Simulation summary

## one Pd adatom at the triangular-microfaceted B step of the Au(111) surface
r2SCAN+rVV10 results
adatom energy at the step bottom relative to the terrace: -0.865 eV

## Al/Al(111), single adatom at an A-type step with alternating Al and Sb edge atoms
GGA-PBEsol results
remark: the adatom is metastable, as it's lower once it enters or rearranges the surface; the added element's arrangement is assumed
adatom energy at the step bottom relative to the terrace: -0.519 eV

## Zr monomer at an A step (square microfacet) on Cu(111)
r2SCAN+rVV10 results
remark: the adatom is metastable, as it's lower once it enters or rearranges the surface
adatom energy at the step bottom relative to the terrace: -1.069 eV

## stepped V(110) surface with a single Zn adatom at a close-packed step
RPBE results
remark: the program warned about an electronic state
adatom energy at the step bottom relative to the terrace: -0.283 eV

## stepped Ni(100) surface with a single Bi adatom at a close-packed step
RPBE results
adatom energy at the step bottom relative to the terrace: -0.198 eV

## Pt monomer at a step with a close-packed edge row on Pt(100)
RPBE results
adatom energy at the step bottom relative to the terrace: -0.058 eV

## stepped Mo(110) surface with a single Pd adatom at a close-packed step
r2SCAN+rVV10 results
remark: the slab's magnetism may be an artefact
adatom energy at the step bottom relative to the terrace: -0.387 eV

## stepped Nb(110) surface with a single Ru adatom at a close-packed step
r2SCAN+rVV10 results
remark: the adatom is metastable, as it's lower once it enters or rearranges the surface; the program warned about an electronic state; the slab's magnetism may be an artefact
adatom energy at the step bottom relative to the terrace: -0.763 eV

## stepped Ir(100) surface with a single Hf adatom at a close-packed step
GGA-PBEsol results
adatom energy at the step bottom relative to the terrace: -0.444 eV

## Cu monomer at an A step (square microfacet) on Re(0001)
RPBE results
adatom energy at the step bottom relative to the terrace: -0.600 eV

## Al monomer at an A step (square microfacet) on Ti(0001)
RPBE results
adatom energy at the step bottom relative to the terrace: -0.573 eV

## one Ag adatom at the triangular-microfaceted B step of the Rh(111) surface
GGA-PBEsol results
adatom energy at the step bottom relative to the terrace: -0.584 eV